Simulation summary

DD-PBE0 on HSE06 geometries gives a pair made of a Cl substitutional on O and F in an interstitial position (Cl_{O}–Fᵢ) in m-zirconium oxide (charge -1, spin 1/2, on the O site with 3 Zr at a mean 2.09 Å, about C1 symmetry, nucleus: F with 3 Zr at 2.14 to 2.56 Å and 1 O at 2.29 Å, part of the defect, 3.37 Å from the atom with the most spin) an isotropic ¹⁹F hyperfine coupling constant of 18.4 MHz, an anisotropic hf coupling A_aniso of ¹⁹F (A∥ = A_iso + 2A_aniso) of 5.44 MHz and a Voronoi spin population of the atom of 0.009 electrons.